First-principles data

Q: What does r2SCAN, of the electrons alone, at long wavelengths give for Ra<sub>3</sub>Ga<sub>3</sub>NbSi<sub>2</sub>O<sub>14</sub> (P321)?
A: The refractive index is 1.844 and the birefringence is 0.054.

Q: What does LDA, of the electrons alone give for Sn<sub>2</sub>O<sub>3</sub> (Pmn2<sub>1</sub>)?
A: The refractive index is 2.518 and the birefringence is 0.349.

Task: estimate the r2SCAN, of the electrons alone, at long wavelengths result for K<sub>2</sub>Nb<sub>2</sub>Si<sub>3</sub>O<sub>12</sub> (C2/c).
Answer: refractive index 1.833 and birefringence 0.015

Q: What does r2SCAN, of the electrons alone, at long wavelengths give for IrBiAs (P2<sub>1</sub>/c)?
A: The refractive index is 5.424 and the birefringence is 1.115.

Q: What does r2SCAN, of the electrons alone, at long wavelengths give for PbClF (F-43m)?
A: The refractive index is 1.933 and the birefringence is 0.000.
In experiments on PbClF (matlockite, P4/nmm), the refractive index is 2.1 (at 589 nm).

Q: What does r2SCAN, of the electrons alone, at long wavelengths give for calcium hexafluorosilicate (R-3)?
A: The refractive index is 1.369 and the birefringence is 0.004.

Q: What does r2SCAN, of the electrons alone, at long wavelengths give for Na<sub>3</sub>GaAl<sub>2</sub>F<sub>12</sub> (C2)?
A: The refractive index is 1.333 and the birefringence is 0.014.

Task: estimate the r2SCAN, of the electrons alone, at long wavelengths result for Mg<sub>5</sub>ScAl<sub>7</sub>Si<sub>5</sub>N<sub>18</sub> (P1).
Answer: refractive index 2.070 and birefringence 0.048